1. Ga4Ti2Sc [#139], (101) surface plane, 12.5 Å film: r2SCAN meta-GGA DOS within ~0.2 eV of E_F 0.856 states/eV per atom
2. Rh4CoAl5 [P4/mmm], (101) surface, 11.6 Å film: HSE06 hybrid DFT magnetization M 0.10 μB/atom
3. AlCaSi [#109], (100) surface plane, 6.3 Å film: r2SCAN meta-GGA DOS within ~0.2 eV of E_F 0.613 states/eV per atom
4. AlGa2BN4 [#111], Va_{N}⁰, 32-atom cell: HSE12s calculated maximum bandgap in the neighbourhood of the Fermi energy 2.890 eV, calculated energy separation between the highest filled and lowest empty states 1.029 eV, M_tot per cell 1 μ_B, largest atomic spin magnetic moment 0.162 μ_B
5. GaAu4La2Si3 [#115], Pb_{Si} (4-fold site), 1 in 12: HSE06 hybrid DFT DOS within ~0.4 eV of E_F 0.286 states/eV per atom
6. In2FeO4 [#141]: LDA+U (remark: doubtful: the run may have ended in a false, metastable or unconverged electronic or spin state) DOS within ~0.4 eV of E_F 0.411 states/eV per atom, spin polarization around the Fermi energy -94.37 %
7. NiTlO3 [#62], (001) surface plane, 5.2 Å film: HISS calculated band gap 1.95 eV
8. Co12Mo2WTi [#187], Pb_{Mo}, 1 in 6: r2SCAN+SOC DOS within ~0.4 eV of E_F 0.902 states/eV per atom
9. Sr3As2 [#71], (010) surface plane, 11.9 Å film: TM (remark: doubtful: it includes the strain energy of another functional's geometry) specific surface energy 0.47 J/m²
10. BiRhS2 [#166], Cl_{S}, 1 in 14: DFT (PBEsol) DOS within ~0.4 eV of E_F 0.242 states/eV per atom
11. Cd2Pb5Se2Te5 [#8], Sb_{Te} (site 4 of 5), 1 in 15: AK13 (remark: doubtful: the moment doesn't fit the electron count, so bands are partly filled on this k-mesh) M_tot per cell 0.559 μ_B, largest atomic spin magnetic moment 0.094 μ_B
12. SrGeSe3 [#12]: DFT-LDA (remark: doubtful: it includes the strain energy of another functional's geometry) E_f -0.90 eV atom⁻¹